First-principles data

crystal  space group  case  functional  remark  result
clean TiN(100) surface  -  C atom (bonded to H and 2 N; C-N 1.33 to 1.35 Å) of intact adsorbed 1,2,4-triazole, coverage 0.86 per nm²  r2SCAN on r2SCAN+rVV10 geometries  -  Q_Bader of C (ground state) 1.08 e; final-state Bader charge of C, including the core-hole charge -0.29 e; screening electrons gained by the adsorbate with the core hole (Bader count, which overstates charge transfer) 0.92
isolated neutral P–Hf atom pair  -  lowest electronic state found, relative to the separate atoms  scalar-relativistic ωB97M-V  not checked against measurements  interaction energy ΔE_int at 0.6 Å 827.3 eV; interaction energy ΔE_int at 0.7 Å 486.3 eV; interaction energy ΔE_int at 0.8 Å 302.0 eV
gaseous As(OH)  -  name: hydroxoarsenic  CCSD(T)//ωB97X-D3(BJ)  not checked against measurements  vertical ionisation energy (VIE) 8.55 eV; adiabatic IE 8.42 eV; EA (vertical) 0.67 eV; adiabatic electron affinity 0.79 eV; vertical electron detachment energy of the anion 0.86 eV
monoclinic hafnium oxide  P21/c  fluorine–titanium defect pair (F(i)–Ti(Hf)), in its lowest form at each charge  DFT (r2SCAN)  not checked against measurements  relaxation volume (charge state -1, electron reservoir at the VBM) -1.2 Å^3; defect relaxation volume in charge state -1 at E_F = E_CBM -2.1 Å^3; dE_f/dε_∥ ((001) biaxial strain, tension positive, charge state -1, E_F = E_VBM) 91 meV/%; dE^f/dε under [100] uniaxial tension, charge state -1, E_F = E_V 26 meV/%
α-cristobalite SiO2(101) with 4.9 single silanols per nm²  -  reaction O-SiCl3* + H2O → O-SiCl2(OH)* + HCl (co-reactant's ligand exchange; following O-H* + SiCl4 → O-SiCl3* + HCl; the grafted Si is bonded to one O of the surface), 1.63 nm² cell  transition-state theory on rev-vdW-DF2//r2SCAN+rVV10  r2SCAN+rVV10 missed its lab check on barriers; a higher saddle may lie on the way  log₁₀ of the first-order rate constant for reaction from the adsorbed state, in s⁻¹, at 300 °C 5.4; log₁₀ of the first-order rate constant for reaction from the adsorbed state, in s⁻¹, at 400 °C 6.2
anatase (titanium dioxide)  -  iron-on-titanium substitution (Fe(Ti)), charge 0, spin 2, about D2d symmetry, nucleus: Fe with 6 O at 1.83 to 1.98 Å, part of the defect and with the most spin  r2SCAN on HSE06 geometries  transition-metal guests' couplings missed their lab check; the orbital term is left out, and may be large  ⁵⁷Fe isotropic HFC constant -15.8 MHz; b(⁵⁷Fe) in A∥ = a + 2b -3.93 MHz
the (332)[1-10] symmetric tilt grain boundary in C11b WSi2  -  -  LAK + Landauer transport  the same calculation in r2SCAN missed its lab check on pure metals' clean boundaries; sensitive to the cell, as the crystal has few channels  areal resistance 33.0 fΩ m²; mean electron reflection probability 81.4 %; Landauer conductance per unit area 0.02466 ×10¹⁵ S/m²
cubic Al3Li  Pm-3m  native lithium interstitial (Li(i))  DFT (r2SCAN)  this method missed its lab check on diffusion in compounds  migration barrier 0.25 eV; activation enthalpy of diffusion, ΔH_f + ΔH_m, at stoichiometry and 300 °C 2.36 eV
gas-phase ion-pair formation e⁻ + LaCp → La⁺ + Cp⁻ + e⁻  -  -  PBE0-D3(BJ)//ωB97X-D3(BJ)  not checked against measurements; a ground state's spin is unsure; an atom's spin-orbit lowering may be too small  thermochemical onset at 0 K 7.86 eV
[CrCl(H2O)4]⁺ cation in water  -  square pyramidal, quintet  B3LYP-D4/C-PCM with no outer waters  -  Cr-Cl distance 2.346 Å; minimum Cr–O(H2O) bond distance 2.075 Å; longest Cr–O(aqua) distance 2.367 Å
Ti lattice diffusion in bcc W  -  -  DFT (r2SCAN)  this method missed its lab check  E(substitutional Ti) − E(most stable Ti state there) 0.00 eV; energy of the Ti_W–V_W pair relative to the most stable Ti state there 3.60 eV
a-In2O3  -  O atom (bonded to 4 In; 3.20 Å from the defect) at an O vacancy holding one H (charge +1; as H on metal; the missing O was bonded to 4 In; nearest metals In at 1.8 Å, In at 2.6 Å, In at 2.6 Å, In at 3.6 Å and In at 3.6 Å)  DFT (r2SCAN)  such values missed their lab check; a learned potential made the glass; includes a lasting rearrangement of the glass  C_Q (e²qQ/h) of ¹⁷O 1.91 MHz; EFG asymmetry parameter η 0.83
gaseous NHEt  -  name: ethylaminyl radical  ωB97M-V without VV10//ωB97X-D3(BJ)  not checked against measurements  static electronic polarizability (α_xx + α_yy + α_zz)/3 5.45 Å^3
Ce:HfO2 in the monoclinic P21/c structure at 12.5% cation substitution, the dopants filling consecutive adjacent cation planes normal to the polar phase's c axis  -  stress-free, Hf28Ce4O64 cell  DFT (LDA)  -  mean strain-clamped static permittivity, electronic plus ionic 19.2; minimum principal value of the static relative permittivity tensor at fixed strain 16.1; median principal value of the static relative permittivity tensor, constant strain 19.8; largest principal low-frequency dielectric constant, clamped (fixed strain) 21.7
gas-phase reaction Ir(hfac)(CO)2 → Ir(CF3)(CO)2 + CF3C(O)CHCO  -  hfac: hexafluoroacetylacetonate  PBE0-D3(BJ)  a bond opens before this saddle, over an unknown barrier  absolute value of the TS imaginary frequency 306 cm⁻¹; breaking C–C bond length in the transition state 1.895 Å; iridium-oxygen distance in the activated complex (bond being broken) 3.085 Å; forming Ir-C bond distance at the TS 2.528 Å
the reaction CCHCHCHCHC* → CCHCHCHCC* + H* on Ir(111) precovered with 5.8 O per nm²  -  1.03 nm² cell  r2SCAN+rVV10//rev-vdW-DF2  not checked against measurements  energy change of the surface reaction, each species adsorbed on its own 0.24 eV
amorphous 5:1:3 indium-gallium-zinc oxide  -  O atom (neighbours In at 2.09 Å (which has 5 O), In at 2.11 Å (5 O), In at 2.15 Å (5 O); 1.93 Å from the defect) at an O vacancy (charge +2; the missing O was bonded to 4 In; nearest metals In at 2.1 Å, In at 2.4 Å, In at 2.5 Å, In at 2.6 Å and Zn at 3.7 Å), 1 eV broadening, energy scale calibrated to ZnO's measured peak  r2SCAN with a full core hole  not checked against measurements; a learned potential made the glass  O K-edge XAS peak cross-section (1st of 3 peaks) 0.94 Mb; O K-edge XANES peak height (absolute cross section, 2nd of 3 peaks) 0.68 Mb; peak absorption cross section σ_peak at the oxygen K edge (3rd peak out of 3) 0.51 Mb
a-InGaZnO4  -  In atom (bonded to 6 O; 3.50 Å from the defect) at an O vacancy (charge 0; the missing O was bonded to 2 In and 2 Zn; nearest metals In at 1.7 Å, Zn at 1.8 Å, In at 2.4 Å, Ga at 3.0 Å and Zn at 3.5 Å)  DFT (r2SCAN)  not checked against measurements; a learned potential made the glass; includes a lasting rearrangement of the glass; with the core hole its sign may differ  initial-state In 1s binding energy relative to the average for indium in the defect-free film 0.21 eV; ΔE_B(In 1s, initial state) with respect to the same site in the defect-free cell 0.07 eV
gaseous CuI2  -  name: copper diiodide  binary-encounter-Bethe (BEB) theory on Hartree-Fock orbitals with an ωB97M-V threshold  not checked against measurements; its ionization threshold is unsure; Hartree-Fock's electronic state may differ from DFT's  total ionisation cross section σ_ion for 10 eV electrons 0.648 Å²; total ionisation cross section σ_ion for 12 eV electrons 1.97 Å²; total ionisation cross section σ_ion for 15 eV electrons 3.98 Å²; total ionisation cross section σ_ion for 20 eV electrons 6.76 Å²; total ionisation cross section σ_ion for 30 eV electrons 9.98 Å²; total ionisation cross section σ_ion for 50 eV electrons 12.2 Å²
Ir interstitial in a-Al2O3  -  charge +1, mean over cells  HSE06 on r2SCAN geometries  not checked against measurements; a learned potential made the glass; a lower path may be missing; a saddle is unconfirmed  effective migration barrier over 10 Å, measured from the lowest site 3.32 eV
beta-Si3N4  P63/m  Pd on Si's site, in its lowest form at each charge  hybrid DFT (HSE06)  the spin is unsure; the supercell may bias an open shell's anisotropy; not checked against measurements  rate of change of formation energy with (001) in-plane biaxial tensile strain at charge 0 -155 meV/%; minimum ∂E_form/∂ε over orientations, uniaxial tension along [100] with lateral relaxation, charge state 0 -133 meV/%; strain derivative of the defect formation energy for uniaxial stress along [100] (tensile strain positive), charge state 0, maximum over defect orientations 12 meV/%
gas-phase dissociative ionization e⁻ + Ru(MeCp)(NH2) → Ru(MeCp)⁺ + NH2 + 2 e⁻  -  -  B2GP-PLYP-D3(BJ)//ωB97X-D3(BJ)  not checked against measurements  thermochemical onset at 0 K 9.48 eV
Ge(111), with one Cl on each top Ge atom  -  etch step (*Ge)3GeCl + H2O(g) → (*Ge)2GeCl(OH) + *GeH (H2O breaking the Ge-Ge back bond), 1.25 nm² cell  RPBE//r2SCAN+rVV10  r2SCAN+rVV10 missed its lab check on barriers  reaction barrier measured from the adsorbed initial state 2.79 eV; saddle-point energy relative to the separated-reactant asymptote 2.83 eV; reverse barrier 1.08 eV; overall reaction barrier, taken as the greatest climb from any state to one after it 2.83 eV
gaseous SiH3(CF3)  -  name: (trifluoromethyl)silane  ωB97M-V//ωB97X-D3(BJ)  not checked against measurements  vertical ionisation energy (VIE) 12.22 eV